Simulation summary

r²SCAN run on MgTe2O5 in No. 60 finished: static k value = 15; vs lab value: static permittivity 10.5 (ceramic, at 5.3 GHz)